Computed values

| Formula | Theory | Remark | Result |
|---|---|---|---|
| Ru–F bond cleavage in adsorbed RuF on Ru(0001), leaving Ru* and F* | harmonic transition-state theory on r²SCAN+rVV10//rev-vdW-DF2 | the same calculation in rev-vdW-DF2 missed its lab check on barriers | lg(k_fwd/s⁻¹) at 200 °C 1.5; lg(k_fwd/s⁻¹) at 300 °C 3.4; lg(k_fwd/s⁻¹) at 400 °C 4.8; log10 of the site-normalized backward rate constant in s⁻¹ at unit coverages, 300 °C 9.2 |
| the reaction CH3C(O)CHC(CH2)O* + O* → CH2C(O)CHC(CH2)O* + OH* on Mo(321) | harmonic transition-state theory on rev-vdW-DF2 | this method missed its lab check on barriers | log10 of the forward rate constant in s⁻¹ at 200 °C, per site at unit coverages -1.4; log10 of the forward rate constant in s⁻¹ at 300 °C, per site at unit coverages 1.1; log10 of the forward rate constant in s⁻¹ at 400 °C, per site at unit coverages 2.8; log10 of the site-normalized backward rate constant in s⁻¹ at unit coverages, 300 °C 4.4 |